Simulation summary

Zn₂CdHg₃Te₆ (space group Cm) was studied in PBEsol+U (remark: doubtful: it includes the strain energy of another functional's geometry), where its ΔE_mix vs. Cm ZnHgTe₂ and Cm CdHgTe₂ equals 6.621 meV/atom.